First-principles data

## gas-phase reaction HfCl3(NCO) → HfCl3 + NCO
a collision-limit estimate on r2SCAN-D4//PBE0-D3(BJ) results
remark: not checked against measurements
log₁₀ of the upper-bound high-pressure-limit rate coefficient in s⁻¹ at 200 °C: -37.8
log₁₀ of the upper-bound high-pressure-limit rate coefficient in s⁻¹ at 300 °C: -28.0
log₁₀ of the upper-bound high-pressure-limit rate coefficient in s⁻¹ at 400 °C: -21.1

## HF/AcOH-induced Si–Ge scission in SiH2(GeH3)-GeH3 (a cluster mimicking SiGe) in aqueous medium, associative mechanism, 3 additional explicit waters, preformed etchant complex at 1 mol/L
ωB97M-V/C-PCM//B3LYP-D4 results
remark: this method missed its lab check; ωB97M-V's barriers for Ge and SiGe are far above those from measured etch rates
maximum Gibbs energy rise from the reactants or any minimum to a later transition state at 25 °C: 107.3 kJ mol⁻¹
log10 of the Eyring rate constant per bond (s⁻¹) at 25 °C and 1 M preassociated etchant: -6.0

## SiO2(101) (α-cristobalite, single SiOH: 4.9 nm⁻²), Si atom (in C4H12NSi; bonded to 2 H and N, and to O of the surface) of the adsorbed product of the step O-H* + SiH2(NHtBu)2 → O-SiH2(NHtBu)* + tBuNH2, surface concentration Γ = 0.61 nm⁻²
r2SCAN+rVV10 results
remark: the product may have lower forms
bonded Si–H distance: 1.48 angstrom
bonded Si–N distance: 1.74 angstrom
Si(adsorbate)-O(surface) bond distance: 1.62 angstrom
height relative to the topmost heavy atom of the surface before adsorption: 1.2 angstrom

## CO2 adsorbed on tetragonal MoSi2(110) with mixed Mo/Si termination
r2SCAN+rVV10//rev-vdW-DF2 results
remark: the same calculation in rev-vdW-DF2 missed its lab check on binding energies
adsorption free energy in the harmonic approximation at 200 °C and 10 Pa: 0.08 eV
adsorption free energy in the harmonic approximation at 300 °C and 10 Pa: 0.34 eV
adsorption free energy in the harmonic approximation at 400 °C and 10 Pa: 0.59 eV

## interstitial F in amorphous In-Ga-Zn-O with an In:Ga:Zn atomic ratio of 2:1:2, site of a twofold-coordinated fluoride anion at charge -1, F–In distances of 2.13 and 2.32 Å, Fermi energy at the conduction band edge, with respect to ½F2
hybrid DFT (HSE06) results
remark: a learned potential made the glass; not checked against measurements; one site in one model
defect formation energy, q = -1: -2.97 eV

## gas-phase reaction BiH2(NEtMe) → BiH2(NHMe) + C2H4
transition-state theory on r2SCAN-D4//PBE0-D3(BJ) results
remark: not checked against measurements
decadic logarithm of k∞ in s⁻¹ at a temperature of 200 °C: -11.9
decadic logarithm of k∞ in s⁻¹ at a temperature of 300 °C: -7.5
decadic logarithm of k∞ in s⁻¹ at a temperature of 400 °C: -4.4

## an N dangling bond (backed by two Si and one Ga) near the interface of Si3N4 on the polar faces of GaN, 1.1 Å into the amorphous Si3N4 from interface 1, the Ga face, (0001), of GaN against Si3N4, total charge 0, reaction: N• + H2 → N-H + H
RPBE results
remark: one path at one site in one model; the released atom ends up bonded, not free; the products have a lower arrangement; not checked against measurements
activation energy of the reverse reaction: 1.04 eV
ΔE = E_final − E_initial: -0.83 eV

## gas-phase dissociation In(allyl)2 → In(allyl) + allyl
ωB97M-V//ωB97X-D3(BJ) results
remark: not checked against measurements; a structure keeps a stray imaginary mode
bond dissociation energy at 0 K: 0.30 eV

## clean (0001) facet of Ru, (2,4-dimethylpentadienyl)(ethylcyclopentadienyl)ruthenium adsorbed on a full inhibitor layer of bis(dimethylamino)dimethylsilane (bound by SiMe2(NMe2)2 → SiC6H17N2* + ½ H2; 1.9 per nm²), less one molecule per cell,, 1.57 nm² of surface per supercell
optB88-vdW//r2SCAN+rVV10 results
remark: not checked against measurements
E_ads of the molecule (negative = bound): -1.39 eV

## surface reaction PF2_ads → PF_ads + F_ads on IrAl(110), Al/Ir termination
r2SCAN+rVV10//rev-vdW-DF2 results
remark: not checked against measurements; an adsorbate has partly split
reaction energy at infinite separation of the adsorbed species: 0.53 eV

## gas-phase reaction AsMe2(OMe) → AsMe2 + OMe
a collision-limit estimate on ωB97M-V//PBE0-D3(BJ) results
remark: not checked against measurements
log₁₀ of the upper-bound high-pressure-limit rate coefficient in s⁻¹ at 200 °C: -13.9
log₁₀ of the upper-bound high-pressure-limit rate coefficient in s⁻¹ at 300 °C: -8.3
log₁₀ of the upper-bound high-pressure-limit rate coefficient in s⁻¹ at 400 °C: -4.3

## amorphous In-Ga-Zn oxide (In:Ga:Zn = 4:2:3), Zn atom (bonded to 4 O; 3.63 Å from the defect) at interstitial H (charge -1; as H on metal; nearest metals Zn at 1.7 Å, In at 2.0 Å, Zn at 2.4 Å, Ga at 3.2 Å and In at 3.2 Å)
DFT (r2SCAN) results
remark: not checked against measurements; a learned potential made the glass; usually not the lowest form at this charge; without the cell's charged background, about 0.2 eV higher per unit of positive charge; with the core hole its sign may differ
Zn 1s binding energy shift in the initial-state approximation, relative to the Zn mean in the pristine film: -0.45 eV
initial-state chemical shift of the Zn 1s XPS binding energy from the same atom's defect-free value: -0.25 eV

## 3C-SiC in F-43m, Fe on Si's site, charge +1, 1 unpaired electron, no free-carrier scattering, 1e20 defects/cm³
r2SCAN + T-matrix and Boltzmann transport results
remark: this method missed its lab check on dopants that give free carriers; leaves out scattering by the defect's spin or reorientation; may not be converged in the phonon mesh
phonon thermal conductivity at 300 K with the defect's mass mismatch but unchanged force constants: 323 W m-1 K-1

## reaction cyclo[C(CHC)CHCHCHCH]* → CHCHCHC(CH)CHC* on Rh(111) precovered with 4.0 CO per nm², slab area 1.01 × 10⁻¹⁴ cm² per cell
optB88-vdW//rev-vdW-DF2 results
remark: the same calculation in rev-vdW-DF2 missed its lab check on clean surfaces' barriers
ETS − EIS, with the adsorbed reactant as initial state: 1.24 eV
reverse activation barrier from the adsorbed product: 0.50 eV
change in apparent activation energy relative to the clean surface, both measured from the gas phase: -0.24 eV

## O at an interstitial site in amorphous In-Ga oxide (In:Ga = 2:1 at. ratio), at a site where it rests at charge 0 as a peroxide ion, with O bonded to In at 2.14 Å, In at 2.15 Å, and O bonded to In at 2.27 Å, In at 2.28 Å, In at 2.63 Å, Fermi level at the conduction band minimum, against ½O2
hybrid DFT (HSE06) results
remark: a learned potential made the glass; not checked against measurements, and a related check on crystals missed; a single hole may be bound too weakly; one site in one model; a lower form of another sort isn't counted
defect formation energy, q = -1: 0.76 eV

## amorphous In-Ga-Zn-O (In:Ga:Zn = 1:1:4), O atom (bonded to 4 Zn at 1.97 to 2.07 Å), quenched, defect-free, sample ID 3
HSE06 on r2SCAN geometries results
remark: such values missed their lab check; a learned potential made the glass; the sign means little, as η is near 1
¹⁷O C_Q: 3.42 MHz

## bare Si(100), with buckled dimers (p(2×2)), N atom (bonded to 2 C and Si) of intact adsorbed SiH(NMe2)3, coverage 0.85 per nm²
PBEsol ΔSCF on r2SCAN+rVV10 geometries results
remark: its lab check passed, but had no case like this; at best metastable, as a reacted form is lower
binding energy Eb of the nitrogen 1s level with respect to the vacuum level of the surface without adsorbates (calibrated to one measured line): 405.42 eV

## isolated neutral P–Bi atom pair, lowest electronic state found, head-on collision, vs. center-of-mass energy
scalar-relativistic CCSD(T) results
remark: not checked against measurements; lacks spin-orbit coupling, which matters here
r_min(E = 1 eV): 1.840 angstrom
r_min(E = 3 eV): 1.768 angstrom
r_min(E = 10 eV): 1.614 angstrom
r_min(E = 30 eV): 1.397 angstrom
r_min(E = 100 eV): 1.105 angstrom

## surface reaction PH2_ads → PH_ads + H_ads on CoSi(100), Co/Si termination
harmonic transition-state theory on r2SCAN+rVV10//rev-vdW-DF2 results
remark: the same calculation in rev-vdW-DF2 missed its lab check on barriers; the slab's lower magnetic state isn't used
log10 k_fwd (s⁻¹) at 200 °C: 9.9
log10 k_fwd (s⁻¹) at 300 °C: 10.5
log10 k_fwd (s⁻¹) at 400 °C: 11.0
log10(k_rev/s⁻¹) at 300 °C, per site at unit coverages: 8.5

## cubic diamond (C), O–vacancy pair (O_{C}–V_{C}), charge 0, spin 1, about C3v symmetry, nucleus: O with 3 C at 1.53 Å, part of the defect, 2.73 Å from the atom with the most spin
DD-PBE0 on HSE06 geometries results
isotropic ¹⁷O hyperfine constant A_iso: 16.0 MHz
¹⁷O axial hyperfine parameter b with A∥ = a + 2b: -0.38 MHz
e²qQ/h for ¹⁷O: 13.2 MHz
Voronoi spin population of the atom: 0.011 electrons

## cubic MgO in Fm-3m, cubic, Tc-for-Mg substitution (Tc_{Mg}), most stable configuration of each charge state
hybrid DFT (HSE06) results
remark: not checked against measurements
charge-state +2 relaxation volume, Fermi level pinned to the valence band edge: 5.1 Å3
relaxation volume for q = +2, EF at the CBM: 25.8 Å3

## HfZrO4 in Pc, interstitial N, polar orthorhombic phase, Hf and Zr in alternate (001) planes, charge 0, spin 1/2, about C1 symmetry, nucleus: Zr with 7 O at 2.02 to 2.25 Å and 1 N at 2.89 Å, 2.89 Å from the atom with the most spin
DD-PBE0 on HSE06 geometries results
CQ(⁹¹Zr): -26.0 MHz
Voronoi spin population of the atom: 0.009 electrons

## Cu at the Σ3(112)[1-10] symmetric tilt GB in fcc Ir, substitutional at Ir site, 5.52 solute atoms/nm²
r2SCAN + Landauer transport results
remark: this method missed its lab check on pure metals' clean boundaries; may not be converged
solute-induced increase in specific grain boundary resistance: 0.252 fΩ m²
area-normalized resistance: 0.826 fΩ m²
average reflection probability R: 62.3 %
Landauer G/A: 0.7536 ×10¹⁵ S/m²

## dimer-reconstructed clean (100) surface of germanium, p(2×2) with buckled dimers, etch step (*Ge)2(*GeBr)GeBr → (*Ge)2GeBr2 + *Ge (Br moving from its neighbour; once the site has reacted with 1 Br2), periodic surface cell, 1.28 nm² in area
rev-vdW-DF2//r2SCAN+rVV10 results
remark: r2SCAN+rVV10 missed its lab check on barriers; other bonds change too; the saddle covers only part of the step; the saddle may be that of another motion
kinetic barrier: 0.67 eV

## a-Ta2O5 with an OH site density of 4.7 sites/nm², reaction [C4H9O3P]H* + Ru(EtCp)2 → [C4H9O3P]Ru(EtCp)* + EtCpH (Ru(EtCp)2 = bis(ethylcyclopentadienyl)ruthenium) at a full inhibitor layer of butylphosphonic acid (bound by BuPO3H2 + OH* → PC4H10O3* + H2O; 4.7 per nm²), 1.27 nm² supercell, gas pressure 10 Pa
transition-state theory on HSE06-D3(BJ)//r2SCAN+rVV10 results
remark: not checked against measurements; from a constrained structure, not a true saddle; one patch of a glass that a learned potential made; the final products' energy is unknown; the slab has a lower form; with estimated vibrations
common logarithm of the net per-site reaction rate in s⁻¹ at 150 °C, competition from other reactions ignored: -70.8
common logarithm of the net per-site reaction rate in s⁻¹ at 250 °C, competition from other reactions ignored: -57.7
common logarithm of the net per-site reaction rate in s⁻¹ at 350 °C, competition from other reactions ignored: -48.8

## gas-phase dissociation AsPhCl2⁺ → AsCl2 + Ph⁺
ωB97M-V//ωB97X-D3(BJ) results
remark: not checked against measurements
ΔE of dissociation at 0 K: 2.11 eV

## non-crystalline Si3N4 functionalized with NH2 at 4.3 groups/nm² and NH at 4.3 groups/nm², C atom (bonded to 3 H and N; one of 8 alike) of intact adsorbed Ti(NMe2)4, surface concentration Γ = 0.86 nm⁻²
HSE06 ΔSCF on r2SCAN+rVV10 geometries results
remark: its lab check passed, but had no case like this; one small patch, and a learned potential made the glass; the surface is metastable, as it has a lower form; partly dissociated, with a bond stretched by over 18%; a bond of the surface opens
binding energy Eb of the carbon 1s level with respect to the vacuum level of the surface without adsorbates (calibrated to one measured line): 290.03 eV

## zinc-blende BP, S-for-P substitution (S_{P}), q = +1
hybrid DFT (HSE06) results
interatomic separation r(S-B) for the 4 B atoms closest to S: 1.97 angstrom
S–B stretching force constant for the 4 nearest B neighbors: 5.4 eV/Å²

## O at an interstitial site in amorphous In-Ga oxide (In:Ga = 1:2 at. ratio), site forming a peroxide in charge state 0, one O bonded to Ga (1.95 Å) and In (2.20 Å), the other to Ga (2.02 Å) and In (2.17 Å)
HISS results
remark: a learned potential made the glass; not checked against measurements, and a related check on crystals missed; a single hole may be bound too weakly; one site in one model
effective U parameter (correlation energy): -0.83 eV

## Zr(NMe2)4 adsorbed on bare NiAl(110), coverage 1.08 per nm², intact
vdW-DF2 results
minimum Zr-Ni distance between adsorbate Zr and surface Ni: 2.77 angstrom

## planar-constrained hexagonal h-Al0.67Sc0.33N with 16.7% of the cations replaced by Ga, lattice-matched in plane to wurtzite (0001), biaxially strained by -3%, one SQS supercell (Al24Sc16Ga8N48)
DFT (LDA) results
remark: the same calculation in HSE06 missed its lab check
theoretical bandgap (counting any defect levels): 1.63 eV

## Zn/W co-substituted AlN in the layered hexagonal phase, kept flat, with cation-site fractions of 6.25% and 2.08%, respectively, cell and ions relaxed to zero stress, single Al44Zn3WN48 SQS cell
DFT (LDA) results
remark: not checked against measurements
relative energy with respect to the wurtzite phase: 170.5 meV per formula unit